Calculated properties

1. OH-terminated amorphous HfO2 (6.7 OH nm⁻²), C atom (in CH3; bonded to 3 H, and to O of the surface) of reacted CH2 (turned into CH3 (with H from the slab, on O)), 0.84 nm⁻² coverage: HSE06 ΔSCF on r²SCAN+rVV10 geometries (remark: its lab check passed, but had no case like this; one small patch, and a learned potential made the glass; other products may be lower) core-level C 1s binding energy (from the vacuum level of the adsorbate-free surface, calibrated to one measured line) 290.59 eV
2. fragmentation of gaseous VI2⁺ to VI⁺ and a neutral I atom: ωB97M-V//ωB97X-D3(BJ) (remark: not checked against measurements; includes a large, rough spin-orbit shift) dissociation energy at 0 K 1.69 eV
3. gaseous Se(iPr)Cl⁻, doublet, anion of: chloro(isopropyl)selenium: ωB97X-D3(BJ) Hirshfeld charge on the Se atom -0.20 e, Hirshfeld charge on the isopropyl ligand -0.23 e, Hirshfeld charge on the Cl atom -0.57 e, Hirshfeld spin population on the Se atom 0.70, Hirshfeld spin population on the isopropyl ligand 0.05, Hirshfeld spin population on the Cl atom 0.25
4. 3C-carborundum (space group F-43m, No. 216), complex formed by a substitutional oxygen impurity at the carbon site and a vacant carbon site, global-minimum configuration found for each charge state: DD-r²SCAN (remark: not checked against measurements) transition level above valence band (+2/+1) 1.45 eV, pressure coefficient of the transition level's height above the valence band (+2/+1) -3 meV/GPa, pressure coefficient of the transition level's depth below the conduction band (+2/+1) 1 meV/GPa